First-principles data

| Compound | Space group | Case | Functional | Remark | Result |
|---|---|---|---|---|---|
| In2Ga4PSb5 | P3m1 | neutral vacancy on the P sublattice (V_P), 48-atom cell | HSE06 hybrid DFT | - | calculated highest occupied to lowest unoccupied eigenvalue gap 0.000 eV |
| WPt14Pd | P4/mmm | neutral vacancy on the Pt sublattice (V_Pt) (site 1 of 5), 32-atom cell | DFT (PBEsol) | - | density of electronic states g(E) within roughly 0.4 eV on either side of the Fermi level 1.202 states/eV per atom |
| B4CO4 | - | (110) surface slab, about 12 Å thick (on the ordered crystal's own axes) | HSE06 hybrid DFT | - | electron affinity 2.31 eV |
| PtAu4Ag4 | I4/mmm | (001) surface, 8.2 Å film | r2SCAN meta-GGA | - | calculated VBM–CBM gap 0.00 eV |
| Se2F | P1 | - | rVV10 | - | B_0 21 GPa |
| Li6CuB4O10 | P1 | neutral vacancy on the O sublattice (V_O) (site 8 of 10), 42-atom cell | PBEsol+DMFT | - | maximum PM-phase persistent d-shell moment 0.841 μ_B; instantaneous d-shell moment (maximum over sites) 0.934 μ_B |
| NiAs-type aluminium arsenide | P63/mmc | Ge at the As position (Ge_As), 1 in 36 | r²SCAN+SOC | doubtful: it includes the strain energy of another functional's geometry | ΔE_sub 1.33 eV |
| Rb2CrH5 | P4/mmm | Cd at the Cr position (Cd_Cr), 1 in 4 | r²SCAN+rVV10 | not the ground state | ΔE_sub 1.83 eV |
| CdZnSeTe | Cc | (010) facet, 12.9 Å film | HISS | - | calculated E_g^dir 2.566 eV |
| Ni3Ag3Al2 | Pmm2 | - | HSEsol | - | calculated VBM–CBM gap 0.00 eV |
| CoNi2Sn4 | C2/m | (001) facet, 15.0 Å film | DFT (PBEsol) | - | surface formation energy 1.02 J m-2 |
| Cu2HgSnS2Se2 | C2 | P at the S position (P_S), 1 in 8 | r²SCAN+D3(BJ) | - | ΔE_sub 1.05 eV |
| Zn5Cd3Hg2Se2Te8 | Pm | - | BEEF-vdW | doubtful: it includes the strain energy of another functional's geometry | mixing enthalpy with respect to R3m Cd4HgSeTe4 and R3m Zn4HgSeTe4 4.166 meV per atom |
| Sr2MnNi3Ge4 | C222 | Zn at the Ni position (Zn_Ni) (5-fold site), 1 in 9 | r2SCAN meta-GGA | - | ΔE_sub 0.26 eV |
| BaAg2Al2 | P4/nmm | - | r2SCAN meta-GGA | - | formation energy per atom -0.21 eV/atom |
| Co2Zn2Ga | P4/mbm | - | PET-OMat-S (machine-learned potential) | - | formation energy per atom -0.07 eV/atom |
| RhBiSe | P213 | (001) facet, 12.6 Å film | r2SCAN meta-GGA | - | valence band maximum below the vacuum level 4.68 eV |
| LaScPt2O8 | P-1 | - | DFT (PBEsol) | - | formation energy per atom -1.50 eV/atom |
| Hf6RuAl2 | P-62m | neutral antisite Ru on the Hf sublattice (Ru_Hf) (13-fold site), 27-atom cell, from the pure elements | AM05 | doubtful: it includes the strain energy of another functional's geometry | E_form 0.73 eV |
| ZrNi4P2 | P42/mnm | neutral antisite Ni on the P sublattice (Ni_P), 28-atom cell, from the pure elements | r²SCAN+rVV10 | - | E_form 3.06 eV |
| Y3CuAl3 | P-1 | neutral vacancy on the Cu sublattice (V_Cu), 28-atom cell | DFT-LDA | - | density of electronic states g(E) within roughly 0.4 eV on either side of the Fermi level 0.928 states/eV per atom |
| HgGeS | - | (11-20) surface slab, about 9 Å thick, with Pb for the outermost Ge | HSE06 hybrid DFT | - | electron affinity 3.38 eV |
| TaRu3 | P63/mmc | (0001) facet, 6.5 Å film | r2SCAN meta-GGA | - | WF 4.61 eV |
| ordered Mg0.5Zn0.5S | P-4m2 | - | r²SCANh | - | calculated widest band gap in the vicinity of the Fermi level 3.875 eV; calculated highest occupied to lowest unoccupied eigenvalue gap 3.875 eV |
| ScPbIO6 | P312 | neutral H interstitial, 27-atom cell | LAK | - | total spin moment m_s of the cell 1 μ_B; largest atomic spin magnetic moment 0.167 μ_B |
| Pd3Te | I-4 | - | r²SCAN+SOC | - | volume per atom 17.4 A^3/atom |
| Mn2Ga2Si | P-3m1 | - | r²SCAN+rVV10 | - | density of electronic states g(E) within roughly 0.2 eV on either side of the Fermi level 0.455 states/eV per atom; spin polarization P close to the Fermi level -38.10 %; largest atomic spin magnetic moment 2.543 μ_B |
| Zr4N | Cmce | (110) facet, 11.1 Å film | DFT-LDA | - | density of electronic states g(E) within roughly 0.2 eV on either side of the Fermi level 0.972 states/eV per atom |
| ZrTiPt2Si2 | Pmc21 | Ni at the Pt position (Ni_Pt) (next to 2 Pt, 4 Si, 4 Ti and 2 Zr), 1 in 8 | MACE-MPA-0 (machine-learned potential) | - | ΔE_sub 0.68 eV |
| Cd8S5SeTe2 | Pmm2 | P at the Te position (P_Te), 1 in 4 | r2SCAN meta-GGA | - | lattice constant a 4.222 Å; b 8.522 Å; cell length c 12.21 Å; mean distance between the dopant and its 4 nearest neighbours 2.519 Å; change in cell volume per atom -2.149 % |
| Ir2In5 | - | (001) surface slab, about 11 Å thick | HISS | - | calculated VBM–CBM gap 0.00 eV |
| In2STe2 | Fdd2 | neutral S interstitial, 30-atom cell | DFT (PBEsol) | - | largest host-atom relaxation distance 1.009 Å |